Mo(NMe2)4 adsorbed on TiN(111), with a full layer of O in the places of the next N, coverage 1.08 per nm², intact / vdW-DF2 (remark: an idealized termination; a bond of the surface opens) / shortest interfacial N-Ti bond, adsorbate N to substrate Ti 2.12 Å
NH adsorbed on a bare TiSi$_{2}$ (C54) (001) slab, coverage 0.64 per nm², intact / r2SCAN+rVV10 (remark: the thin slab distorts; the surface is metastable, as it has a lower form) / shortest interfacial N-Ti bond, adsorbate N to substrate Ti 2.44 Å / shortest interfacial N-Si bond, adsorbate N to substrate Si 1.83 Å / maximum change in N–H bond length upon adsorption -0.023 Å